Simulation summary

formula	functional	maximum r_ij^S [pm/V]	maximum clamped n³r/ε (ε along the applied field) [pm/V]	clamped n³r along the optimal direction [pm/V]
chalcopyrite CuBS2	at 0 K, r2SCAN	0.78	1.86	16.8